tetragonal (P42/nmc) ZrO2 with Tm on 18.8% of the cation sites and compensating vacancies on 4.69% of the O sites (stress-free, one quasi-random Zr26Tm6O61 cell) was studied in r²SCAN+rVV10 (remark: nearer to cubic than to tetragonal), where its mean Born effective charge of Tm equals 3.95 e, its mean Born effective charge of Zr equals 5.35 e and its mean Born effective charge of O equals -2.67 e.